Simulation summary

Crystal & Functional & E − E_initial [eV] \\
\hline
Si: the Si(001) surface with 1 N, 2 O and 2 H added, structure 2b728a & PBEsol & -4.00 \\